Computed values

Ga2ZnMgBa (I-4m2, no. 119) by PBEsol+D3(BJ) → DOS within ~0.2 eV of E_F 0.451 states/eV per atom
Al4AsSbBi2 (P2/m), at 2 GPa by N12 → DOS within ~0.2 eV of E_F 0.398 states/eV per atom
MoVN (P4/nmm, no. 129) by r2SCAN → DOS within ~0.2 eV of E_F 0.567 states/eV per atom, unscreened plasma energy averaged over polarisation directions 3.705 eV, basal-plane Drude plasma energy ħω_p 4.056 eV, c-axis Drude plasma frequency 2.880 eV, directionally averaged resistivity–mean free path product 12.13 10⁻¹⁶ Ω m², product of resistivity and electron mean free path in the ab plane 10.65 10⁻¹⁶ Ω m²
Cu3Sc (I4/mmm) by r2SCAN → DOS within ~0.2 eV of E_F 0.406 states/eV per atom, avg. Fermi velocity v_F 5.423 10⁵ m/s, unscreened plasma energy averaged over polarisation directions 5.043 eV, basal-plane Drude plasma energy ħω_p 5.577 eV, c-axis Drude plasma frequency 3.751 eV, directionally averaged resistivity–mean free path product 11.94 10⁻¹⁶ Ω m²
Zn5CuY (P4/mmm, no. 123) by r2SCAN+rVV10+SOC → DOS within ~0.2 eV of E_F 0.459 states/eV per atom
CaLaYZn (I4/mmm) by r2SCAN → DOS within ~0.2 eV of E_F 1.046 states/eV per atom, polycrystalline shear modulus in the Voigt-Reuss-Hill approximation 20.64 GPa, VRH Young's modulus 50.86 GPa, second-order elastic constant C11 63.90 GPa, second-order elastic constant C12 22.02 GPa, second-order elastic constant C13 19.21 GPa
AlIr2Mo (P4/mmm, no. 123) by vdW-DF-C09 → DOS within ~0.2 eV of E_F 0.318 states/eV per atom, avg. Fermi velocity v_F 6.696 10⁵ m/s
Zn2MgSrGe2 (P-3m1, no. 164), ε_biax = -2.4% in the (0001) plane by SOGGA → DOS within ~0.2 eV of E_F 0.177 states/eV per atom, E_strained − E_unstrained 10.92 meV per atom, ⟨σ_∥⟩ (tension positive) -3.799 GPa
Si7C (Amm2, no. 38) by GFN1-xTB (tight binding) → DOS within ~0.2 eV of E_F 0.147 states/eV per atom
Mg6Si2N (Fm-3m) by r2SCAN → DOS within ~0.2 eV of E_F 0.415 states/eV per atom
VC2 (P6/mmm, no. 191), at the lattice parameters of VB2 by HSE12s → DOS within ~0.2 eV of E_F 0.289 states/eV per atom, spin polarisation of the electronic states near the Fermi level 13.15 %, largest local magnetic moment (spin contribution) 1.801 μB
Ta2Cr2C3 (C2/m, no. 12), ε_biax = +1% in the (010) plane by PBEsol → DOS within ~0.2 eV of E_F 0.476 states/eV per atom, E_strained − E_unstrained 3.783 meV per atom, ⟨σ_∥⟩ (tension positive) 5.645 GPa
AgVSi2 (P4/mmm, no. 123) by rMS-RPBEl → DOS within ~0.2 eV of E_F 0.467 states/eV per atom
Y3AlO (Pm-3m) by HSE12s → DOS within ~0.2 eV of E_F 0.466 states/eV per atom
Pt2YBa (P4/mmm, no. 123), at the lattice parameters of CaYPt2 by PBEsol → DOS within ~0.2 eV of E_F 0.378 states/eV per atom, avg. Fermi velocity v_F 6.621 10⁵ m/s, unscreened plasma energy averaged over polarisation directions 5.249 eV, basal-plane Drude plasma energy ħω_p 5.723 eV, c-axis Drude plasma frequency 4.141 eV, directionally averaged resistivity–mean free path product 14.05 10⁻¹⁶ Ω m²
Zn2SrP4 (I4/mmm, no. 139) by HSE06 → DOS within ~0.2 eV of E_F 0.239 states/eV per atom
ZnIn3 (Pm-3m, no. 221) by r2SCAN+D3(BJ)-ATM (remark: doubtful) → DOS within ~0.2 eV of E_F 0.367 states/eV per atom, avg. Fermi velocity v_F 15.85 10⁵ m/s
BiCu2LiS4 (I-42m, no. 121), ε_biax = +0.75% in the (001) plane by r2SCAN+SOC → DOS within ~0.2 eV of E_F 0.413 states/eV per atom, E_strained − E_unstrained 0.266 meV per atom, ⟨σ_∥⟩ (tension positive) 0.389 GPa
GaNiLu (P-6m2, no. 187) by HSE06 → DOS within ~0.2 eV of E_F 0.546 states/eV per atom, avg. Fermi velocity v_F 5.563 10⁵ m/s
Al2NiCo (P4/mmm, no. 123) by PBEsol → DOS within ~0.2 eV of E_F 0.574 states/eV per atom, avg. Fermi velocity v_F 3.634 10⁵ m/s
Hf2ZnN (P63/mmc) by r2SCAN → DOS within ~0.2 eV of E_F 0.362 states/eV per atom
AlPd2Fe2 (R-3m, no. 166) by HISS → DOS within ~0.2 eV of E_F 0.380 states/eV per atom, spin polarisation of the electronic states near the Fermi level -48.36 %, largest local magnetic moment (spin contribution) 3.288 μB
Ga3AuSc4 (P4/mmm, no. 123) by HSE06 → DOS within ~0.2 eV of E_F 0.467 states/eV per atom
AlGa3Ba (I4mm, no. 107) by r2SCAN+rVV10+SOC → DOS within ~0.2 eV of E_F 0.267 states/eV per atom
IrBa2O4 (I4/mmm, no. 139), +2.4% shear deformation between [100] and [001] by optB88-vdW → DOS within ~0.2 eV of E_F 0.565 states/eV per atom, E_strained − E_unstrained 1.223 meV per atom, shear stress component 1.071 GPa
AlTi2Si (P4/mmm, no. 123) by HSE12 → DOS within ~0.2 eV of E_F 0.384 states/eV per atom, avg. Fermi velocity v_F 6.629 10⁵ m/s, polycrystalline shear modulus in the Voigt-Reuss-Hill approximation 96.65 GPa, VRH Young's modulus 236.6 GPa, second-order elastic constant C11 224.4 GPa, second-order elastic constant C12 122.2 GPa
ScCaTeSe (R3m, no. 160) by rev-vdW-DF2 → DOS within ~0.2 eV of E_F 0.549 states/eV per atom, avg. Fermi velocity v_F 4.045 10⁵ m/s
Al7Ag (Cmmm, no. 65) by HSE06 (remark: doubtful) → DOS within ~0.2 eV of E_F 0.287 states/eV per atom
SnAlPt5 (P4/mmm, no. 123) by r2SCAN+SOC → DOS within ~0.2 eV of E_F 0.454 states/eV per atom
Cu5Pd (Cmmm, no. 65) by AM05 → DOS within ~0.2 eV of E_F 0.313 states/eV per atom
Al2AsSb (P4/nmm, no. 129) by PBEsol (remark: doubtful) → DOS within ~0.2 eV of E_F 0.369 states/eV per atom
CuRhTi (C2/c, no. 15) by AM05 → DOS within ~0.2 eV of E_F 0.505 states/eV per atom